First-principles data

RbNaCe2S4 [Imma, No. 74] was studied in r²SCAN+rVV10 shifted to the HSE06 gap, where its n_∞ equals 2.04, its ion-clamped dielectric constant equals 4.17, its real refractive index (589 nm) equals 2.11, its birefringence in the long-wavelength limit equals 0.007, its birefringence (λ = 589 nm) equals 0.009 and its photon energy at which the direct absorption coefficient reaches 1 μm⁻¹ equals 2.63 eV. Ba6N3HCl2 [P-3m1, No. 164] was studied in r²SCAN+rVV10 shifted to the HSE06 gap, where its n_∞ equals 2.24, its ion-clamped dielectric constant equals 5.01, its real refractive index (589 nm) equals 2.47, its birefringence in the long-wavelength limit equals 0.013, its birefringence (λ = 589 nm) equals 0.010 and its photon energy at which the direct absorption coefficient reaches 1 μm⁻¹ equals 2.28 eV. Within r²SCAN+rVV10 shifted to the HSE06 gap, SrThBr6 [Pmma, No. 51] is found to have a n_∞ of 2.04, an ion-clamped dielectric constant of 4.16, a real refractive index (589 nm) of 2.10, a birefringence in the long-wavelength limit of 0.062, a birefringence (λ = 589 nm) of 0.069 and an Abbe value of 23. Within r²SCAN shifted to the HSE06 gap, RbInF4·2H2O [C2/c] is found to have a n_∞ of 1.44, an ion-clamped dielectric constant of 2.07, a real refractive index (589 nm) of 1.44, a birefringence in the long-wavelength limit of 0.022, a birefringence (λ = 589 nm) of 0.022 and an Abbe value of 87. BiCuOSe [P4/nmm, No. 129] was studied in r²SCAN shifted to the HSE06 gap + spin-orbit coupling, where its n_∞ equals 3.68, its ion-clamped dielectric constant equals 13.5, its real refractive index (589 nm) equals 3.69, its birefringence in the long-wavelength limit equals 0.224, its birefringence (λ = 589 nm) equals 0.338 and its photon energy at which the direct absorption coefficient reaches 1 μm⁻¹ equals 0.91 eV. Sr4BiNTe [Cmcm, No. 63] was studied in r²SCAN shifted to the HSE06 gap + spin-orbit coupling, where its n_∞ equals 2.67, its ion-clamped dielectric constant equals 7.14, its real refractive index (589 nm) equals 3.05, its birefringence in the long-wavelength limit equals 0.092, its birefringence (λ = 589 nm) equals 0.067 and its photon energy at which the direct absorption coefficient reaches 1 μm⁻¹ equals 1.41 eV. Cu(SO4)2 [C2/m, No. 12] was studied in r²SCAN+rVV10 shifted to the HSE06 gap, where its n_∞ equals 3.36, its ion-clamped dielectric constant equals 11.3, its birefringence in the long-wavelength limit equals 2.929, its birefringence (λ = 589 nm) equals 4.593, its photon energy at which the direct absorption coefficient reaches 1 μm⁻¹ equals 0.70 eV and its calculated absorption onset energy minus bandgap equals 0.01 eV. Within r²SCAN shifted to the HSE06 gap, SrLa2PtO5 [P4/mbm, No. 127] is found to have a n_∞ of 2.20, an ion-clamped dielectric constant of 4.83, a real refractive index (589 nm) of 2.26, a birefringence in the long-wavelength limit of 0.024, a birefringence (λ = 589 nm) of 0.029 and an Abbe value of 25. C12H14BiBr5N2 [P2_1/c, No. 14] was studied in r²SCAN shifted to the HSE06 gap + spin-orbit coupling, where its n_∞ equals 2.04, its ion-clamped dielectric constant equals 4.17, its real refractive index (589 nm) equals 2.46, its birefringence in the long-wavelength limit equals 0.254, its birefringence (λ = 589 nm) equals 1.018 and its photon energy at which the direct absorption coefficient reaches 1 μm⁻¹ equals 2.06 eV. PbHgI2 [R3m, No. 160] was studied in r²SCAN shifted to the HSE06 gap + spin-orbit coupling, where its n_∞ equals 2.63, its ion-clamped dielectric constant equals 6.92, its real refractive index (589 nm) equals 3.10, its birefringence in the long-wavelength limit equals 0.075, its birefringence (λ = 589 nm) equals 0.155 and its photon energy at which the direct absorption coefficient reaches 1 μm⁻¹ equals 1.68 eV. Within r²SCAN+rVV10 shifted to the HSE06 gap, TlInCl4 [I4_1/amd, No. 141] is found to have a n_∞ of 1.76, an ion-clamped dielectric constant of 3.10, a real refractive index (589 nm) of 1.81, a birefringence in the long-wavelength limit of 0.011, a birefringence (λ = 589 nm) of 0.007 and an Abbe value of 24. BaYAgS3 [C2/m, No. 12] was studied in r²SCAN+rVV10 shifted to the HSE06 gap, where its n_∞ equals 2.42, its ion-clamped dielectric constant equals 5.85, its real refractive index (589 nm) equals 2.59, its birefringence in the long-wavelength limit equals 0.023, its birefringence (λ = 589 nm) equals 0.085 and its photon energy at which the direct absorption coefficient reaches 1 μm⁻¹ equals 2.63 eV. Na3BiSiO4(CO3) [P2_1/m, No. 11] was studied in r²SCAN shifted to the HSE06 gap, where its n_∞ equals 1.75, its ion-clamped dielectric constant equals 3.07, its real refractive index (589 nm) equals 1.79, its birefringence in the long-wavelength limit equals 0.047, its birefringence (λ = 589 nm) equals 0.044 and its Abbe value equals 30. Within r²SCAN shifted to the HSE06 gap, Ca3Gd4O9 [R3, No. 146] is found to have a n_∞ of 1.90, an ion-clamped dielectric constant of 3.59, a real refractive index (589 nm) of 1.93, a birefringence in the long-wavelength limit of 0.009, a birefringence (λ = 589 nm) of 0.009 and an Abbe value of 41. HgTiCl3 [P-1, No. 2] was studied in r²SCAN+U+rVV10 shifted to the HSE06 gap, where its n_∞ equals 2.11, its ion-clamped dielectric constant equals 4.45, its real refractive index (589 nm) equals 2.20, its birefringence in the long-wavelength limit equals 0.180, its birefringence (λ = 589 nm) equals 0.284 and its photon energy at which the direct absorption coefficient reaches 1 μm⁻¹ equals 1.44 eV. Within r²SCAN+rVV10 shifted to the HSE06 gap, Nd(NO3)3·6H2O [P-1] is found to have a n_∞ of 1.57, an ion-clamped dielectric constant of 2.48, a real refractive index (589 nm) of 1.59, a birefringence in the long-wavelength limit of 0.120, a birefringence (λ = 589 nm) of 0.127 and an Abbe value of 48. In experiments on it, the refractive index is 1.56 (at 589 nm, greatest principal value).